Simulation summary

compound	functional	signed vertical distance of Ag above the clean slab's top atoms [Å]	off-centre displacement of the silver atom [Å]	shortest d(Ag–Ni) [Å]	QTAIM charge of Ag [e]	Δm of the slab [μB]	Δr_max (host atoms) [Å]
single Ag impurity on a subsurface Ni site 3.4 Å deep in ferromagnetic Ni(100)	rev-vdW-DF2	-3.39	0.06	2.52	-0.16	-0.8	0.14